Ca2ScRh7P3 (I-4m2, #119), La-on-Ca substitution (La_Ca), 1 out of 4 by r2SCAN+SOC -> N(E) within ~0.4 eV of EF 0.582 states/eV per atom
LaRuGe3 (I4mm, #107), Si-on-Ge substitution (Si_Ge) (5-fold site), 1 out of 15 by r2SCAN+rVV10 -> N(E) within ~0.4 eV of EF 0.368 states/eV per atom
Ta4ReMo2Ir (Pmmm, #47) by WC -> N(E) within ~0.4 eV of EF 0.477 states/eV per atom
CrMn3S6 (R-3, #148), Ti-on-Mn substitution (Ti_Mn) (site 2 of 2), 1 out of 9 by hybrid DFT (HSE06) -> N(E) within ~0.4 eV of EF 0.227 states/eV per atom, spin polarization near the Fermi level 99.91 %, M_tot per cell 24 μB, maximum local spin moment 4.465 μB
HfIrSn (Pnma, #62) by SCAN -> N(E) within ~0.4 eV of EF 0.435 states/eV per atom
La3RhAl3Ge2 (P31m, #157), neutral Ge-on-Al antisite (Ge_Al), simulation box of 27 atoms by hybrid DFT (HSE06) -> N(E) within ~0.4 eV of EF 0.318 states/eV per atom
Hf4BiAsP2 (P-6m2) by DFT (r2SCAN) -> N(E) within ~0.4 eV of EF 0.259 states/eV per atom
Hf3Sn2Se5Te5 (P1, #1), neutral vacant Se site (Va_Se) (site 5 of 5), simulation box of 30 atoms by r2SCAN+D3(BJ)-ATM -> N(E) within ~0.4 eV of EF 0.299 states/eV per atom